DFT results

Calculations on AlZn3Y3 (C2/m) with DFT (r2SCAN) yield a N_4d(E_F) of Y in states/(eV·Y atom) of 1.40, a N_3d(E_F) of Zn in states/(eV·Zn atom) of 0.016 and a N_3p(E_F) of Al in states/(eV·Al atom) of 0.34. Calculations on TlUBr4 (C2/c) with r²SCAN+U yield a U-site μ_spin magnitude (incl. SOC) of 2.59 Bohr magnetons and a total spin moment (SOC included) of 2.91 μB per formula unit. With r²SCAN+U shifted to the HSE06 gap, we obtain for ZnNiSnO(PO4)2 (Pnma) a n_a(589 nm) of 1.73, a refractive index along the b axis at 589 nm of 1.74 and a refractive index along the c axis at 589 nm of 1.69. Calculations on HfU2Tl2Se6 (C2/m) with hybrid DFT (HSE06) yield a theoretical minimum direct band gap of 0.83 eV. With r²SCAN+rVV10, we obtain for Bi4AgRhLa2 (P-4m2) a N_5d(E_F) of La in states/(eV·La atom) of 0.58, a N_4f(E_F) of La in states/(eV·La atom) of 0.13, a N_4d(E_F) of Rh in states/(eV·Rh atom) of 1.18, a N_4d(E_F) of Ag in states/(eV·Ag atom) of 0.088, a N_6s(E_F) of Bi in states/(eV·Bi atom) of 0.020 and a N_6p(E_F) of Bi in states/(eV·Bi atom) of 0.48. With r²SCAN+U, we obtain for CeVSbO6 (P-31c) a Pugh ratio (K/G) of 2.78, a speed of sound (longitudinal) of 6.48 km s⁻¹, a S-wave velocity V_S of 3.20 km s⁻¹, an average acoustic velocity of 3.59 km s⁻¹, a Debye temperature (Θ_D) of 457 K and a theoretical minimum κ_L of 1.3 W m⁻¹ K⁻¹. With r²SCAN+U+rVV10, we obtain for MgCr2F12 (P-1) a Pugh ratio (K/G) of 1.41, a speed of sound (longitudinal) of 3.59 km s⁻¹, a S-wave velocity V_S of 2.17 km s⁻¹, an average acoustic velocity of 2.40 km s⁻¹, a Debye temperature (Θ_D) of 314 K and a theoretical minimum κ_L of 0.85 W m⁻¹ K⁻¹. Calculations on MnCrB (Fddd) with DFT (r2SCAN) yield a bulk modulus K of 212 GPa.